DFT results

crystal & space group & case & functional & remark & result \\
\hline
B4 zinc(II) oxide & - & silicon-on-zinc substitution (Si$_\text{Zn}$) & HSE06 + a hydrogenic model with r²SCAN's band mass & the host's gap may be too narrow & transition level above valence band (+2/+1) 2.41 eV; transition level below conduction band (+2/+1) 0.13 eV; transition level above valence band (+1/0) 2.51 eV; transition level below conduction band (+1/0) 0.03 eV \\
free-standing 1T-ZrS$_{2}$ monolayer with F at the S site & - & - & rev-vdW-DF2 & a shallow level, mostly set by the cell's size; depends on the cell's size; such values missed their lab check & transition level above valence band (+1/0) 0.96 eV; transition level below conduction band (+1/0) 0.17 eV; transition level relative to the vacuum level (+1/0) -5.63 eV \\
alpha-quartz silicon dioxide & P3$_{2}$21 & mercury-on-silicon substitution (Hg$_\text{Si}$), net spin 0 μB at charge 0 and 1 μB at charge -1, in a metastable form at charge -1 & HISS & this method missed its lab check & transition level above valence band (0/-1) 4.03 eV; transition level below conduction band (0/-1) 4.95 eV \\
rhombohedral lanthanum aluminum oxide & - & copper-on-aluminum substitution (Cu$_\text{Al}$), in its lowest form at each charge & DFT-r2SCAN & not checked against measurements & transition level above valence band (-1/-2) 3.42 eV \\
ferroelectric orthorhombic zirconium oxide & - & gold-on-zirconium substitution (Au$_\text{Zr}$) & G0W0 from r²SCAN + r²SCAN relaxation energies & spin-orbit coupling matters here, and is left out; less sure for a partly filled d or f shell; the host's gap may be too narrow; not converged with the cell's size; not checked against measurements & transition level above valence band (-1/-2) 2.87 eV; transition level above valence band (-2/-3) 3.22 eV \\
h-BN (monolayer, free-standing), defect: Be_B & - & - & r²SCAN+rVV10 & depends on the cell's size; such values missed their lab check & transition level above valence band (+1/0) -0.45 eV; transition level relative to the vacuum level (+1/0) -6.49 eV \\
zinc-blende GeSi & - & boron–hydrogen defect pair (B$_\text{Ge}$–H$_\text{i}$), an ordered alloy, in its lowest form at each charge & DD-r²SCAN & the pair may not be bound; not checked against measurements & transition level above valence band (0/-2) 0.93 eV; pressure coefficient of the transition level's height above the valence band (0/-2) -29 meV/GPa; pressure coefficient of the transition level's depth below the conduction band (0/-2) 13 meV/GPa \\
HZO & Cmmm & arsenic-on-oxygen substitution (As$_\text{O}$), on the 4g site with 1 Hf + 2 Zr neighbours at a mean 2.10 Å & DD-RSH-CAM & an unsure finite-size correction; this method missed its lab check & transition level above valence band (+5/+3) 3.49 eV; transition level below conduction band (+5/+3) 2.96 eV \\
beta-gallia & C2/m & phosphorus-on-gallium substitution (P$_\text{Ga}$), on the 4i site with 4 O neighbours at a mean 1.85 Å & HSE06 + a hydrogenic model with r²SCAN's band mass & the host's gap may be too narrow & transition level above valence band (+2/+1) 4.10 eV; transition level below conduction band (+2/+1) 0.12 eV; transition level above valence band (+1/0) 4.19 eV; transition level below conduction band (+1/0) 0.03 eV \\
an adatom of Au on free-standing monolayer MoS2 (2H) under 2% biaxial compression & - & - & r²SCAN+rVV10 with spin–orbit coupling & such values missed their lab check & transition level above valence band (+1/0) 0.26 eV; transition level below conduction band (+1/0) 1.66 eV; transition level relative to the vacuum level (+1/0) -5.77 eV; transition level above valence band (0/-1) 1.78 eV; transition level below conduction band (0/-1) 0.14 eV; transition level relative to the vacuum level (0/-1) -4.25 eV \\
AlAs$_{4}$In$_{3}$ & P-43m & titanium-on-indium substitution (Ti$_\text{In}$), an ordered alloy & DD-RSH-CAM & spin-orbit coupling matters here, and is left out; less sure for a partly filled d or f shell; this method missed its lab check & transition level above valence band (+1/0) 0.17 eV; transition level below conduction band (+1/0) 0.98 eV \\
single Rh impurity atom in fluorosilicate glass (FSG) (SiOF) with 7% F & - & mean over cells' lowest sites & r²SCAN+rVV10 on r²SCAN geometries & not checked against measurements; the glass is a bond-switching model; inside a band & transition level above valence band (+3/+2) -1.61 eV \\
tungstic oxide & P2$_{1}$/c & fluorine interstitial (F$_\text{i}$) & r²SCAN with HSE06 band edges & a lower state may be missing; the guest may have taken a host atom's site; a charge may not be stable; the host's gap is unsure; the carriers probably lie mostly on the host's atoms & transition level above valence band (+3/+2) 1.54 eV; transition level below conduction band (+3/+2) 1.56 eV \\
diamond cubic silicon & Fd-3m & gold–tellurium defect pair (Au$_\text{Si}$–Te$_\text{Si}$), net spin 1 μB at charge 0 and 0 μB at charge -1 & DFT-r2SCAN & this method missed its lab check & transition level above valence band (0/-1) 0.71 eV; transition level below conduction band (0/-1) 0.06 eV \\
α-stannous oxide & P4/nmm & sodium interstitial (Na$_\text{i}$) & r²SCAN+rVV10 with HSE06 band edges + a hydrogenic model with r²SCAN's band mass & an unsure finite-size correction; a lower state may be missing; this method missed its lab check & transition level above valence band (+1/0) 0.26 eV; transition level below conduction band (+1/0) 0.01 eV \\
m-hafnium dioxide & - & phosphorus-on-oxygen substitution (P$_\text{O}$), on the 4e site with 3 Hf + 1 O neighbours at a mean 2.19 Å & r²SCAN with HSE06 band edges & an unsure finite-size correction; the host's gap may be too narrow; this method missed its lab check & transition level above valence band (+5/+3) 2.37 eV; transition level below conduction band (+5/+3) 3.32 eV \\
sapphire (aluminium oxide) & - & palladium-on-aluminum substitution (Pd$_\text{Al}$) & r²SCAN with HSE06 band edges & less sure for a partly filled d or f shell; an unsure finite-size correction; the host's gap may be too narrow & transition level above valence band (-2/-3) 6.75 eV; transition level below conduction band (-2/-3) 1.36 eV \\
free-standing phosphorene monolayer with Ge at one P site & - & - & dielectric-dependent range-separated hybrid r²SCAN & such values missed their lab check & transition level above valence band (0/-1) 1.09 eV; transition level below conduction band (0/-1) 1.06 eV; transition level relative to the vacuum level (0/-1) -4.67 eV \\
cubic Y2O3 & Ia-3 & N on O's site, in its lowest form at each charge & DFT-r2SCAN & not checked against measurements & transition level above valence band (+2/0) 0.91 eV; pressure coefficient of the transition level's height above the valence band (+2/0) -8 meV/GPa; pressure coefficient of the transition level's depth below the conduction band (+2/0) 35 meV/GPa \\
C adatom on free-standing monolayer InSe & - & - & dielectric-dependent range-separated hybrid r²SCAN & the same atoms are lower as another defect; such values missed their lab check & transition level above valence band (+1/0) 1.11 eV; transition level below conduction band (+1/0) 2.07 eV; transition level relative to the vacuum level (+1/0) -5.84 eV; transition level above valence band (0/-1) 2.22 eV; transition level below conduction band (0/-1) 0.96 eV; transition level relative to the vacuum level (0/-1) -4.72 eV \\
B-tantalum(V) oxide & - & palladium interstitial (Pd$_\text{i}$) & r²SCAN with HSE06 band edges & a lower state may be missing; less sure for a partly filled d or f shell; the host's gap is unsure & transition level above valence band (+3/+2) 2.14 eV; transition level below conduction band (+3/+2) 2.60 eV \\
Al$_{3}$N$_{4}$Y & Cm & ruthenium-on-aluminum substitution (Ru$_\text{Al}$), an ordered alloy, on the 2a site with 4 N neighbours at a mean 1.95 Å & DFT-HSE06 & less sure for a partly filled d or f shell; the host's gap may be too narrow & transition level above valence band (0/-1) 2.54 eV; transition level below conduction band (0/-1) 1.20 eV; transition level above valence band (-1/-2) 3.40 eV; transition level below conduction band (-1/-2) 0.34 eV \\
free-standing 1T-HfS$_{2}$ monolayer with Ti at the Hf site & - & - & r²SCAN+rVV10 & such values missed their lab check & transition level above valence band (+2/0) -0.56 eV; transition level below conduction band (+2/0) 2.19 eV; transition level relative to the vacuum level (+2/0) -7.27 eV; transition level above valence band (0/-1) 1.52 eV; transition level below conduction band (0/-1) 0.11 eV; transition level relative to the vacuum level (0/-1) -5.19 eV \\
IGZO & P2/m & fluorine–lithium defect pair (F$_\text{O}$–Li$_\text{Zn}$), with its cations ordered, in its lowest form at each charge & DFT-HSE06 & not checked against measurements & transition level above valence band (+2/+1) 0.10 eV; pressure coefficient of the transition level's height above the valence band (+2/+1) -29 meV/GPa; pressure coefficient of the transition level's depth below the conduction band (+2/+1) 52 meV/GPa \\
ferroelectric LiNbO3 & R3c & interstitial Ru & r²SCAN with HSE06 band edges & a lower state may be missing; less sure for a partly filled d or f shell; an unsure finite-size correction; the host's gap is unsure; the guest may have taken a host atom's site & transition level above valence band (+5/+4) 2.15 eV; transition level below conduction band (+5/+4) 2.88 eV \\
an extra Sr atom in hydrogenated amorphous silicon nitride (SiN:H) with 20% H & - & mean over cells' lowest sites & HSE06 on r²SCAN geometries & not checked against measurements; the glass is a bond-switching model; the guest binds to a flaw of the glass in some cells; a charge between them is left out, as it didn't stay on the guest & transition level above valence band (+2/0) 2.41 eV \\
zinc-blende InP & F-43m & P on In's site, in its lowest form at each charge & DFT-HSE06 & - & transition level above valence band (+1/0) 1.07 eV; pressure coefficient of the transition level's height above the valence band (+1/0) -11 meV/GPa; pressure coefficient of the transition level's depth below the conduction band (+1/0) 100 meV/GPa \\
substitutional CH on the Se site in a freestanding 2H-WSe$_{2}$ monolayer & - & - & DFT-HSE06 & a shallow level, mostly set by the cell's size; depends on the cell's size; such values missed their lab check & transition level above valence band (0/-1) 0.49 eV; transition level below conduction band (0/-1) 1.59 eV; transition level relative to the vacuum level (0/-1) -4.98 eV \\
diamond-cubic germanium & - & vacancy (Vac$_\text{Ge}$), net spin 0 μB at charge 0 and 1 μB at charge -1 & DFT-r2SCAN & the spin is unsure; depends on the cell's size; this method missed its lab check & transition level above valence band (0/-1) 0.15 eV; transition level below conduction band (0/-1) 0.30 eV \\
YAG (yttrium aluminum garnet) & Ia-3d & boron-on-oxygen substitution (B$_\text{O}$) & DD-RSH-CAM & an unsure finite-size correction; the host's gap may be too wide & transition level above valence band (+5/+3) 4.22 eV; transition level below conduction band (+5/+3) 3.87 eV \\
α-TeO2 & P41212 & interstitial Cu & r²SCAN with HSE06 band edges & a lower state may be missing; less sure for a partly filled d or f shell; the host's gap may be too narrow & transition level above valence band (+2/+1) 1.53 eV; transition level below conduction band (+2/+1) 2.64 eV; transition level above valence band (+1/-1) 2.92 eV; transition level below conduction band (+1/-1) 1.25 eV \\
Ti on Se's site in free-standing monolayer 1T-PtSe2 & - & - & dielectric-dependent range-separated hybrid r²SCAN & the same atoms are lower as another defect; such values missed their lab check & transition level above valence band (+1/0) 0.21 eV; transition level below conduction band (+1/0) 2.26 eV; transition level relative to the vacuum level (+1/0) -6.23 eV; transition level above valence band (0/-1) 1.75 eV; transition level below conduction band (0/-1) 0.72 eV; transition level relative to the vacuum level (0/-1) -4.69 eV \\